DFT results

At the r2SCAN with spin–orbit coupling level, positive charge carriers (holes) in titanite-type CaAlSiO4F shows a maximum power factor divided by relaxation time at 300 K of 8.9 ×10¹⁰ W/(m K² s), a maximum power factor divided by relaxation time at 600 K of 18 ×10¹⁰ W/(m K² s) and a maximum power factor divided by relaxation time at 900 K of 22 ×10¹⁰ W/(m K² s).

At the DFT (PBEsol) level, EuGa2Al2 (I4/mmm) shows a resistivity ρ at 300 K of 20.0 uOhm cm.